Calculated properties

bare (110)-oriented rutile SnO2 surface, etch step *SnBr + HBr(g) → *SnBr-Br + H (on 1 O) (HBr splitting its H-Br bond; once the site has reacted with 1 HBr), 1.29 nm² supercell
functional: r2SCAN+rVV10
remark: sensitive to the slab's thickness; the saddle covers only a later part of the step; charges from the smooth valence density
Bader charge of the reacting Sn atom at the transition state: 2.47 e
Bader charge of the reacting O atom at the transition state: -1.24 e
Bader charge of the reacting Br atom at the transition state: -0.29 e
Bader charge of the reacting H atom at the transition state: 0.32 e